Compound  Case  Functional  Remark  Change in adsorption energy from the clean surface (positive if weaker) [eV]
CH₃CHOH adsorbate on Ru(0001) predosed with 1.3 dmpd per square nanometre  1.59 nm² cell, dmpd: 2,4-dimethylpentadienyl  optB88-vdW//rev-vdW-DF2  the same calculation in rev-vdW-DF2 missed its lab check on clean surfaces; the clean surface's cell may differ in width  0.13